rev-vdW-DF2 gives a neutral iridium vacancy defect (VIr) (next to 8 Hf, 4 Ir and 2 Rh) in Hf6Ir5Rh in P-1 (24-atom cell, from the pure elements) (remark: doubtful: it includes the strain energy of another functional's geometry) a defect formation enthalpy ΔH_f of 2.52 eV. r²SCAN gives Ga8AsSb7 in Amm2 a unit cell dimension a of 4.303 Å, a unit-cell edge length b of 17.18 Å and a lattice parameter c of 12.13 Å.